{"formula": "beta-Si3N4", "sg": "P63/m", "case": "Mn on Si's site, charge +1, spin 1, about Cs symmetry, nucleus: Si with 4 N at 1.72 to 1.76 Å, 3.09 Å from the atom with the most spin, mean of 2 alike", "xc": "DD-PBE0 on HSE06 geometries", "local spin population from Voronoi analysis [electrons]": 0.007}
{"formula": "alpha-quartz silica", "sg": "P3₂21", "case": "tin–fluorine defect pair (Sn_Si–Fᵢ), charge 0, spin 1/2, about C1 symmetry, nucleus: Si with 4 O at 1.59 to 1.68 Å, 1.68 Å from the atom with the most spin", "xc": "r2SCAN on HSE06 geometries", "remark": "HSE06, which gave the structure, may spread the hole too far", "local spin population from Voronoi analysis [electrons]": -0.004}
{"formula": "3C-silicon carbide", "sg": "F4̄3m", "case": "carbon self-interstitial, 3C polytype, charge +1, spin 1/2, about D2 symmetry, nucleus: Si with 4 C at 1.83 to 1.87 Å, 1.83 Å from the atom with the most spin, mean of 4 alike", "xc": "HSE06", "local spin population from Voronoi analysis [electrons]": 0.028, "integrated s spin density inside the atomic PAW sphere [electrons]": 0.005, "p-projected spin magnetization within the atom's PAW sphere [electrons]": 0.010, "d contribution to the site's PAW-sphere spin magnetisation [electrons]": 0.008}
{"formula": "diamond cubic Si", "sg": "Fd-3m", "case": "Be on Si's site, charge -1, spin 1/2, about C3v symmetry, nucleus: Si with 3 Si at 2.36 Å and 1 Be at 2.37 Å, with the most spin", "xc": "PBEsol on HSE06 geometries", "remark": "probably depends on the cell's size", "local spin population from Voronoi analysis [electrons]": 0.116}
{"formula": "orthorhombic disilicon dinitride oxide", "sg": "Cmc2₁", "case": "vacancy–hydrogen defect pair (V_N–Hᵢ), charge -1, spin 1/2, about C1 symmetry, nucleus: Si with 1 O at 1.63 Å and 3 N at 1.72 to 1.73 Å, 3.13 Å from the atom with the most spin", "xc": "HSE06", "remark": "this charge is never the stable one", "local spin population from Voronoi analysis [electrons]": 0.015, "integrated s spin density inside the atomic PAW sphere [electrons]": 0.005, "p-projected spin magnetization within the atom's PAW sphere [electrons]": 0.007, "d contribution to the site's PAW-sphere spin magnetisation [electrons]": 0.001}
{"formula": "zinc-blende SiGe", "case": "carbon–vacancy defect pair (C_Si–V_Si), an ordered alloy, charge +1, spin 1/2, about Cs symmetry, nucleus: Si with 4 Ge at 2.40 to 2.41 Å, 6.12 Å from the atom with the most spin, mean of 2 alike", "xc": "HSE06", "remark": "sensitive to the k-mesh", "local spin population from Voronoi analysis [electrons]": 0.013, "integrated s spin density inside the atomic PAW sphere [electrons]": 0.001, "p-projected spin magnetization within the atom's PAW sphere [electrons]": 0.005}
{"formula": "baddeleyite-type hafnium oxide", "case": "fluorine–nitrogen defect pair (F_O–N_O), charge +1, spin 1/2, on the O site with 3 Hf at a mean 2.08 Å and the O site with 3 Hf at a mean 2.08 Å, about C1 symmetry, nucleus: Hf with 5 O at 2.06 to 2.19 Å, 1 N at 2.10 Å and 1 F at 2.17 Å, 2.1 Å from the atom with the most spin", "xc": "DD-PBE0 on HSE06 geometries", "remark": "this charge is never the stable one", "local spin population from Voronoi analysis [electrons]": 0.012}
{"formula": "hexagonal La2O3", "sg": "P-3m1", "case": "Al on La's site, charge -1, spin 1/2, about Cs symmetry, nucleus: La with 7 O at 2.32 to 2.73 Å, 3.86 Å from the atom with the most spin, mean of 2 alike", "xc": "PBEsol on HSE06 geometries", "remark": "the cell is far too small for this state", "local spin population from Voronoi analysis [electrons]": 0.008}